r²SCAN gives ZrFe4Si2 [Pnnm, #58] a magnetization M of 1.3 Bohr magnetons per atom.